First-principles data

Within SevenNet-l3i5 (machine-learned potential), Li₃MgPd₄Zn₄ (Cm, no. 8) is found to have a bulk modulus of 93 GPa.

Ti₅Nb (P6/mmm, no. 191) was studied in MACE-MPA-0 (machine-learned potential), where its lowest optical phonon at the zone centre (negative if imaginary) equals 25.39 cm⁻¹.

Within r²SCAN, Cu₄ZnAl (P1̄, no. 2) is found to have a density of states within about 0.2 eV of the Fermi level of 0.253 states/eV per atom.

CoCu₃ (Cmcm, no. 63) (↑↓↑↓ spin order) was studied in r²SCAN, where its density of states within about 0.4 eV of the Fermi level equals 0.492 states/eV per atom and its largest spin moment on one atom equals 1.683 μB.

KInBa2Br6 (R3) was studied in r²SCAN, where its electron effective mass equals 1.26 electron masses.

SrMgAl₃ (I4̄m2, no. 119) was studied in r²SCAN, where its density of states within about 0.2 eV of the Fermi level equals 0.254 states/eV per atom, its shear modulus (Hill average) equals 41.16 GPa, its Young's modulus (Hill average) equals 97.64 GPa, its elastic constant C11 equals 91.65 GPa, its elastic constant C12 equals 32.14 GPa and its elastic constant C13 equals 25.61 GPa.

Within r²SCAN+D3(BJ), Na₃LaAs₂ (P3̄m1, no. 164) is found to have a formation energy of -0.95 eV per atom.

Within PET-OMat-S (machine-learned potential), Mn5Fe (Cm) (+0.8% biaxial strain in the (100) plane) is found to have a volume of 10.7 Å³ per atom.